GaAlF₆ (R3̄, #148), +0.75% (0001) biaxial strain | HSE06@PBE | computed E_gap 8.03 eV
Ga₄PN₃ (P4̄3m, #215) | PBE0 | computed minimum direct band gap 1.304 eV